Calculated properties

A Zn atom (with a share of the trapped electrons; neighbours O at 1.91, 2.00 and 2.36 Å; nearest metal Zn at 2.50 Å; 1.67 Å from the defect) at an O vacancy holding one H (charge -1; as H on metal; the missing O was bonded to 1 In, 1 Ga and 2 Zn; nearest metals Zn at 1.7 Å, Zn at 1.8 Å, Ga at 1.8 Å, In at 2.6 Å and Zn at 3.3 Å) in a-InGaZnO4 (cooling rate 270 K/ps) was studied in r2SCAN (remark: a learned potential made the glass; it may ionize in a larger cell; metals trap two of the electrons, and in HSE06 such forms are almost never as stable as charge +1), where its gain of s electrons in the atom's sphere (relative to the same atom without the defect) equals 0.10.